First-principles data

RuRh₂Al₃ (P4/mmm) was studied in AM05, where its V/N equals 13.1 Å³ per atom.